trigonal Bi₄GeTe₆S [P3̄m1]; r2SCAN + SOC (remark: The undoped crystal's own electrons and holes change the coefficient by 10 μV/K or more up to 10¹⁹ per cm³ at 300 K, up to 10²⁰ at 600 K and up to 10²⁰ at 900 K, and the second set's often at heavier doping and lower temperature too. Those values, of which some even have their sign reversed, hang on the gap, and on giving electrons and holes the same relaxation time. r2SCAN can close a real gap. HSE06 gives these bands a gap of 0.06 eV); intrinsic a-axis thermopower at room temperature: -23 μV/K; intrinsic a-axis thermopower at 600 K: -27 μV/K; intrinsic a-axis thermopower at 900 K: -48 μV/K; thermopower S (undoped, c direction, 300 K): 39 μV/K; thermopower S (undoped, c direction, 600 K): 258 μV/K; thermopower S (undoped, c direction, 900 K): 187 μV/K
hexagonal scandium zinc phosphide (ScZn₃P₃) [P6₃/mmc]; r2SCAN + SOC (remark: The undoped crystal's own electrons and holes change the coefficient by 10 μV/K or more up to 10¹⁹ per cm³ at 600 K and up to 10²⁰ at 900 K, and the second set's often at heavier doping and lower temperature too. Those values hang on the gap, and on giving electrons and holes the same relaxation time. r2SCAN usually makes a gap too narrow); intrinsic a-axis thermopower at room temperature: 54 μV/K; intrinsic a-axis thermopower at 600 K: 6 μV/K; intrinsic a-axis thermopower at 900 K: -12 μV/K; thermopower S (undoped, c direction, 300 K): 397 μV/K
hexagonal ordered InTe₀.₅Se₀.₅ [P6̄m2]; r2SCAN + SOC (remark: The undoped crystal's own electrons and holes change the coefficient by 10 μV/K or more up to 10¹⁸ per cm³ at 600 K and up to 10¹⁹ at 900 K, and the second set's often at heavier doping and lower temperature too. Those values, of which some even have their sign reversed, hang on the gap, and on giving electrons and holes the same relaxation time. r2SCAN usually makes a gap too narrow. HSE06 gives these bands a gap of 0.59 eV); thermopower S (undoped, c direction, 300 K): 12 μV/K; thermopower S (undoped, c direction, 600 K): 22 μV/K; thermopower S (undoped, c direction, 900 K): 35 μV/K
orthorhombic indium sulfide (In₂S₃) [Cmc2₁]; r2SCAN + SOC; intrinsic a-axis thermopower at 900 K: -703 μV/K; S_b (undoped, 900 K): -346 μV/K; thermopower S (undoped, c direction, 900 K): -824 μV/K
monoclinic ordered SnTe₀.₂₅S₀.₇₅ [Pm]; HSE06 + SOC; undoped Seebeck coefficient along the third-best conducting direction at room temperature: -1110 μV/K
tetragonal In₅AgSe₄S₄ [P4̄2m]; HSE06 + SOC; intrinsic a-axis thermopower at 600 K: -538 μV/K; thermopower S (undoped, c direction, 600 K): -1023 μV/K
tetragonal NbSiSb [P4/nmm]; HSE06 + SOC; thermopower S (undoped, c direction, 600 K): -9 μV/K
rhombohedral bismuth indium telluride (BiInTe₂) [R3m]; HSE06 + SOC; thermopower S (undoped, c direction, 300 K): -6 μV/K; thermopower S (undoped, c direction, 600 K): -5 μV/K
orthorhombic strontium tin telluride (SrSn₄Te₅) [Immm]; r2SCAN + SOC (remark: The undoped crystal's own electrons and holes change the coefficient by 10 μV/K or more up to 10¹⁸ per cm³ at 600 K and up to 10¹⁹ at 900 K, and the second set's often at heavier doping and lower temperature too. Those values hang on the gap, and on giving electrons and holes the same relaxation time. r2SCAN usually makes a gap too narrow. HSE06 gives these bands a gap of 0.48 eV); S_b (undoped, 300 K): 33 μV/K; S_b (undoped, 600 K): -27 μV/K; S_b (undoped, 900 K): -38 μV/K
hexagonal Sr₃Ba₃Sb₂N₂ [P6₃/mmc]; r2SCAN + SOC (remark: The undoped crystal's own electrons and holes change the coefficient by 10 μV/K or more up to 10¹⁸ per cm³ at 900 K, and the second set's often at heavier doping and lower temperature too. Those values hang on the gap, and on giving electrons and holes the same relaxation time. r2SCAN usually makes a gap too narrow. HSE06 gives these bands a gap of 1.25 eV); intrinsic a-axis thermopower at 600 K: -25 μV/K
Ba2PdF6 [Cmce]; r2SCAN + SOC (remark: The holes are so heavy that they may hop rather than move in bands, which the calculation assumes); Seebeck coefficient at zero doping and T = 900 K: -64 μV/K
hexagonal intermetallic NaBaBi [P6̄2m]; HSE06 + SOC; thermopower S (undoped, c direction, 300 K): -16 μV/K
Sr2CaTe3 [P-3m1]; HSE06 + SOC; intrinsic a-axis thermopower at 900 K: -322 μV/K; thermopower S (undoped, c direction, 900 K): -332 μV/K
orthorhombic tantalum nickel telluride (TaNiTe₅) [Cmcm]; HSE06 + SOC; thermopower S (undoped, c direction, 300 K): -11 μV/K; thermopower S (undoped, c direction, 600 K): -24 μV/K; thermopower S (undoped, c direction, 900 K): -36 μV/K
orthorhombic In₅As₃S₃ [Pmm2]; r2SCAN + SOC (remark: The undoped crystal's own electrons and holes change the coefficient by 10 μV/K or more up to 10¹⁸ per cm³ at 900 K, and the second set's often at heavier doping and lower temperature too. Those values hang on the gap, and on giving electrons and holes the same relaxation time. r2SCAN usually makes a gap too narrow. HSE06 gives these bands a gap of 0.98 eV); intrinsic a-axis thermopower at 600 K: 9 μV/K; intrinsic a-axis thermopower at 900 K: -17 μV/K
tetragonal strontium tin tantalum oxide (SrSnTa₂O₇) [I4̄m2]; HSE06 + SOC; Seebeck coefficient at zero doping and T = 600 K: -495 μV/K
Sr2Pd3P3 [Immm]; r2SCAN + SOC (remark: The undoped crystal's own electrons and holes change the coefficient by 10 μV/K or more up to 10²¹ per cm³ at 300 K, up to 10²¹ at 600 K and up to 10²¹ at 900 K, and the second set's often at heavier doping and lower temperature too. Those values, of which some even have their sign reversed, hang on the overlap, and on giving electrons and holes the same relaxation time. r2SCAN can close a real gap); intrinsic a-axis thermopower at room temperature: -4 μV/K; intrinsic a-axis thermopower at 600 K: -5 μV/K; intrinsic a-axis thermopower at 900 K: -6 μV/K; S_b (undoped, 300 K): -2 μV/K; S_b (undoped, 600 K): -6 μV/K
LaTeCl [P4/nmm]; HSE06 + SOC; intrinsic a-axis thermopower at 600 K: -179 μV/K; intrinsic a-axis thermopower at 900 K: -152 μV/K; thermopower S (undoped, c direction, 600 K): -180 μV/K; thermopower S (undoped, c direction, 900 K): -139 μV/K
orthorhombic strontium lanthanum gold sulfide (SrLaAuS₃) [Cmcm]; r2SCAN + SOC; Seebeck coefficient at zero doping and T = 900 K: -734 μV/K
InTe [R3m]; r2SCAN + SOC (remark: The undoped crystal's own electrons and holes change the coefficient by 10 μV/K or more up to 10¹⁸ per cm³ at 900 K, and the second set's often at heavier doping and lower temperature too. Those values hang on the gap, and on giving electrons and holes the same relaxation time. r2SCAN usually makes a gap too narrow. HSE06 gives these bands a gap of 0.90 eV); intrinsic a-axis thermopower at room temperature: -584 μV/K; thermopower S (undoped, c direction, 300 K): 553 μV/K
MgCd4S5 [R3m]; r2SCAN + SOC; intrinsic a-axis thermopower at 900 K: -682 μV/K; thermopower S (undoped, c direction, 900 K): -972 μV/K
SrMg5Sb4 [P-3m1]; HSE06 + SOC; intrinsic a-axis thermopower at 600 K: -473 μV/K; thermopower S (undoped, c direction, 600 K): 498 μV/K; thermopower S (undoped, c direction, 900 K): 352 μV/K
hexagonal intermetallic ThGa₂ [P6/mmm]; HSE06 + SOC; Seebeck coefficient at zero doping and T = 300 K: -40 μV/K; Seebeck coefficient at zero doping and T = 600 K: -68 μV/K; Seebeck coefficient at zero doping and T = 900 K: -80 μV/K
monoclinic ordered Bi₂Te₁.₅Se₁.₅ [Cm]; r2SCAN + SOC (remark: The undoped crystal's own electrons and holes change the coefficient by 10 μV/K or more up to 10¹⁸ per cm³ at 300 K, up to 10¹⁹ at 600 K and up to 10²⁰ at 900 K, and the second set's often at heavier doping and lower temperature too. Those values, of which some even have their sign reversed, hang on the gap, and on giving electrons and holes the same relaxation time. r2SCAN usually makes a gap too narrow. HSE06 gives these bands a gap of 0.21 eV); S (undoped, highest-σ direction, 300 K): -26 μV/K; intrinsic thermopower along the second most conductive direction at 900 K: -49 μV/K